DFT results

Cu5Ge in C2/m, monoclinic by r2SCAN → main component V_zz of the EFG tensor at Ge -1.50 ×10²¹ V/m², quadrupole asymmetry parameter for germanium 0.50, magnitude of C_Q(Ge) 7.13 MHz, highest pure quadrupole resonance frequency of germanium 1.16 MHz
BaGeSe4Sr in P2_1/m, monoclinic by r2SCAN+rVV10 → average Bader volume of Ba 27.8 Å³, average Bader volume of Sr 19.7 Å³, average Bader volume of Ge 14.7 Å³, average Bader volume of Se 36.1 Å³
C17H14BrFO2S in P-1, triclinic by r2SCAN+SOC → VB spin splitting 0.00 meV, valence-band spin-splitting strength α_v 0.00 eV Å, conduction-band spin splitting 0.00 meV, k-linear conduction-band spin-splitting coefficient 0.00 eV Å
IrLa2O6 in P2_1/c, monoclinic by r2SCAN shifted to the HSE06 gap → refractive index at 589 nm in a direction 25° from the a axis 2.72, index of refraction for b-polarized light (589 nm) 2.88, n (λ = 589 nm, E at 58° to c) 3.01
Ge2Ru3SiZr3 in P-62m, hexagonal by r2SCAN → average Bader volume of Zr 13.3 Å³, average Bader volume of Ru 18.8 Å³, average Bader volume of Ge 18.8 Å³, average Bader volume of Si 12.2 Å³
CrTa14Ti in Cmmm, orthorhombic by r2SCAN → magnetisation μ_0M 0.004 T, spin polarisation at the Fermi level -5 %
Pt2Ge3 in P21/m by r2SCAN → average Bader volume of Pt 21.1 Å³, average Bader volume of Ge 16.3 Å³
SrPtAg in P21/c by r2SCAN → shortest Pt–Pt bond length 2.62 Å, shortest Pt–Ag distance 2.75 Å, shortest Sr–Pt distance 3.04 Å
AlTaZn in Amm2, orthorhombic by r2SCAN → absorption cross section per unit volume of a small sphere in water from 400 to 700 nm 12 μm²/μm³, absorption cross section per unit volume of a small sphere in water from 700 to 1350 nm 4.2 μm²/μm³
BiCdCsI6 in P312, trigonal by r2SCAN+rVV10 → V/N 49.2 Å³/atom
antiperovskite Sr3SnO in Pm-3m by r2SCAN+rVV10 → B_0 51 GPa
BaCaMg2Sn2 in P-3m1, trigonal by r2SCAN → mean Bader effective charge Q_B of Ba 1.26 e, mean Bader effective charge Q_B of Ca 1.29 e, mean Bader effective charge Q_B of Mg 1.37 e, mean Bader effective charge Q_B of Sn -2.64 e
Ac2K3S6Sc in C2/m, monoclinic by r2SCAN+rVV10 → b-axis electron effective mass 0.62 m_0, electron m* at 10° relative to [101] 0.69 m_0, electron m* at 7° relative to [10−1] 1.1 m_0
M'-type GdO4Ta by r2SCAN → conduction-band effective mass at 35° from the c axis 1.4 m_0, b-axis electron effective mass 3.2 m_0, effective electron mass at 35° to the a* axis 4.9 m_0
NaNbO3 in Pmc21 by r2SCAN → shortest Nb–O distance 1.88 Å, shortest Na–O distance 2.34 Å
In5Ir2La4 in P2/m, monoclinic by r2SCAN → number of 5d electrons per lanthanum atom in filled states 2.1, E_F-referenced center of mass of the occupied La 5d partial DOS -2.38 eV, number of 4f electrons per lanthanum atom in filled states 0.2, E_F-referenced center of mass of the occupied La 4f partial DOS -1.68 eV, number of 5d electrons per iridium atom in filled states 8.0, E_F-referenced center of mass of the occupied Ir 5d partial DOS -2.46 eV
K2LiVBr6 in C2/m by r2SCAN+U+rVV10 → b-axis electron effective mass 3.3 m_0, electron effective mass along [100] 10 m_0
CoGa4Th in Cmcm, orthorhombic by r2SCAN → reflectivity (450 nm) 57 %, reflectivity (550 nm) 59 %, reflectivity (633 nm) 59 %, reflectivity (650 nm) 59 %
In4Rh3 in R-3m, rhombohedral by r2SCAN → average Bader volume of Rh 19.1 Å³, average Bader volume of In 17.7 Å³
GaSe4Te4V4 in F-43m, cubic by r2SCAN → DOS-weighted average of E − E_VBM over occupied Te 5s states -11.53 eV, number of 5p electrons per tellurium atom in filled states 4.3, DOS-weighted average of E − E_VBM over occupied Te 5p states -3.02 eV, number of 4p electrons per selenium atom in filled states 4.4, DOS-weighted average of E − E_VBM over occupied Se 4p states -3.55 eV
Al5N3O3 in Pmm2, orthorhombic by r2SCAN → calculated hydrostatic deformation potential of the lowest direct gap (dE/d ln V) -5.65 eV, incompressibility K 132 GPa
Ba2CuZn in Amm2 by r2SCAN → absorption cross section per unit volume of a small sphere in water from 400 to 700 nm 39 μm²/μm³, absorption cross section per unit volume of a small sphere in water from 700 to 1350 nm 6.1 μm²/μm³
In3Pd4SnSr2 in P-4m2, tetragonal by r2SCAN → real relative permittivity (n² − k²) at 633 nm -13, imaginary permittivity ε″ at 633 nm 9.1
Ta5Cu in Cmmm by r2SCAN → V/N 17.0 Å³/atom